Calculated properties

| formula | symmetry | method | remark | energy of formation [eV per atom] |
|---|---|---|---|---|
| Y5B | #166 | PET-OMat-S (machine-learned potential) | - | 0.1 |
| RaSrBr4 | #166 | r2SCAN+rVV10 | doubtful: it includes the strain energy of another functional's geometry | -2.6 |
| B6P2AsSb3 | #156 | r2SCAN+D3(BJ) | doubtful: it includes the strain energy of another functional's geometry | 0.1 |
| WMoSi3C5 | #160 | r²SCAN | - | 0.1 |
| LuZr3 | #123 | PET-OMat-S (machine-learned potential) | - | 0.1 |
| La2Ni4ZnGe3 | #115 | GGA-PBEsol | - | -0.7 |
| wurtzite BAs | #186 | GGA-PBEsol | - | 0.0 |
| Cs3Ag2AuCl6 | #12 | LDA | doubtful: it includes the strain energy of another functional's geometry | -1.2 |
| TaCo3S4 | #215 | GGA-PBEsol | not the ground state; doubtful: the run may have ended in a false, metastable or unconverged electronic or spin state | -0.4 |
| Sn6STe5 | P-3m1 | optB86b-vdW | doubtful: it includes the strain energy of another functional's geometry | -0.4 |
| Li2ScGaSe4 | #82 | AM05 | doubtful: it includes the strain energy of another functional's geometry | -1.1 |
| Sr2ZnAl3 | #8 | PET-OMat-S (machine-learned potential) | - | -0.3 |